DFT results

Formula & Space group & Functional & Remark & Energy of formation [eV per atom] \\
\hline
monoclinic CuYSe$_2$ & C2/m, no. 12 & DFT-PBEsol & - & -1.2 \\
orthorhombic AuRhPt$_2$Ba$_2$B$_4$ & C222, no. 21 & DFT-PBEsol & - & -0.2 \\
Ti2RhSi2 & P4/mbm & DFT-HSE06 & doubtful: it includes the strain energy of another functional's geometry & -1.0 \\
orthorhombic Mg$_2$GeO$_4$ & Cmc2$_1$, no. 36 & r²SCAN+D3(BJ) & doubtful: it includes the strain energy of another functional's geometry & -2.5 \\
trigonal HgYO$_6$I & P312, no. 149 & MS1 & - & -1.3 \\
ZrSn2Se6 & C2/m & OFR2 & doubtful: it includes the strain energy of another functional's geometry & -0.7 \\
tetragonal SnHg$_2$SiAs$_4$ & I-4, no. 82 & PET-MAD-S 1.6 (machine-learned potential) & - & 0.0 \\
hexagonal V$_2$TaC$_3$ & P-6m2, no. 187 & DFT-HSE06 & doubtful: it includes the strain energy of another functional's geometry & -0.2 \\
monoclinic AlY$_2$ScN$_4$ & P2/m, no. 10 & DFT-HSE06 & doubtful: it includes the strain energy of another functional's geometry & -1.6 \\
Sr2CaPbTe4 & P2/m & DFT-PBEsol & - & -1.4 \\
CoCu2 & C2/m & PET-OMat-S (machine-learned potential) & - & 0.1 \\
cubic IrRuTiMg & F-43m, no. 216 & TPSS & - & -0.5 \\
tetragonal Cu$_4$W & I4/mmm, no. 139 & DFT-HSE06 & doubtful: it includes the strain energy of another functional's geometry & 0.2 \\
tetragonal GaCu$_2$Zr & P4/mmm, no. 123 & DFT (LDA) & doubtful: it includes the strain energy of another functional's geometry & -0.2 \\
full-Heusler GaRu$_2$V & - & rSCAN & - & -0.6 \\
tetragonal CuY$_2$La & P4/mmm, no. 123 & SCAN & - & -0.1 \\